First-principles data

compound, symmetry, system, functional, remark, result
NbW3S7Se, Pm, -1.5% uniaxial strain along [010], vdW-DF2, doubtful, density of states within about 0.4 eV of the Fermi level 0.238 states/eV per atom
WMoS2Se2, P3m1, +1.2% biaxial strain in the (0001) plane, rev-vdW-DF2, -, "energy relative to the unstrained cell 4.180 meV/atom; mean in-plane stress, positive in tension 2.824 GPa"
HfSnS4, P-3m1, -1.2% biaxial strain in the (0001) plane, DFT-LDA, -, "energy relative to the unstrained cell 3.626 meV/atom; mean in-plane stress, positive in tension -2.173 GPa"
ScCu2InO4, C2/m, +1.2% biaxial strain in the (100) plane, GGA-PBEsol, -, "energy relative to the unstrained cell 1.972 meV/atom; mean in-plane stress, positive in tension 2.224 GPa"
AuAl, R-3m, -, r2SCAN+D3(BJ), -, volume 16 Å³ per atom
Li2LaBiS4, C2/m, -, PET-MAD-S 1.6+D3(BJ) (machine-learned potential), without LO-TO splitting, highest zone-center phonon 276 cm⁻¹
Pb7GeO8, Cm, +1% biaxial strain in the (001) plane, rev-vdW-DF2, -, computed band gap 1.1 eV
InSi2VO8, I-4m2, -, vdW-DF-C09, -, electron effective mass 1.95 electron masses